{"formula": "Bi2B8O15", "sg": "P21", "xc": "r²SCAN", "calculated min. direct gap [eV]": 5.39, "calculated E_gap with SO coupling [eV]": 4.41}
{"formula": "RuBiO₄", "sg": "No. 7", "xc": "HSE", "calculated min. direct gap [eV]": 1.45}
{"formula": "ULi₂Se₃", "sg": "No. 65", "xc": "HSE", "calculated min. direct gap [eV]": 2.48}
{"formula": "YCdIO6", "sg": "P-31c", "xc": "HSE", "calculated min. direct gap [eV]": 3.56, "calculated E_gap with SO coupling [eV]": 3.41, "calculated spin-orbit-corrected direct band-gap energy [eV]": 3.56}
{"formula": "Sn₃P₄O₁₄", "sg": "No. 14", "xc": "HSE", "calculated min. direct gap [eV]": 4.86, "calculated E_gap with SO coupling [eV]": 4.80, "calculated spin-orbit-corrected direct band-gap energy [eV]": 4.86}
{"formula": "Mn9Te8", "sg": "P1", "xc": "r2SCAN+rVV10", "calculated min. direct gap [eV]": 0.20, "calculated E_gap with SO coupling [eV]": 0.13}
{"formula": "UIn₂PbCl₈", "sg": "No. 10", "xc": "HSE", "calculated min. direct gap [eV]": 2.37}
{"formula": "CrAsSe₃", "sg": "No. 62", "xc": "HSE", "calculated min. direct gap [eV]": 1.07}
{"formula": "AgSe6Cl2", "sg": "P-1", "xc": "HSE", "calculated min. direct gap [eV]": 0.69}
{"formula": "BaMnP2S8", "sg": "P-3", "xc": "HSE", "calculated min. direct gap [eV]": 0.91}
{"formula": "ordered Rb₀.₅Na₀.₅I", "sg": "No. 166", "xc": "HSE", "calculated min. direct gap [eV]": 4.74, "calculated E_gap with SO coupling [eV]": 4.38, "calculated spin-orbit-corrected direct band-gap energy [eV]": 4.38}
{"formula": "trigonal Bi₂Ge₂Te₅", "xc": "HSE", "calculated min. direct gap [eV]": 1.04, "calculated E_gap with SO coupling [eV]": 0.12, "calculated spin-orbit-corrected direct band-gap energy [eV]": 0.12}